Within GGA-PBEsol, the solute Sn on the (111) surface of Cu in Fm-3m (unreconstructed, with the A step (close-packed, with a square microfacet), on the vicinal (557) surface with terraces 12.4 Å wide, one Sn per 7.6 Å of step, with Sn as an adatom on the terrace, in an fcc hollow) is found to have a height above the unrelaxed terrace of 2.03 Å and a shortest Sn-Cu distance of 2.57 Å.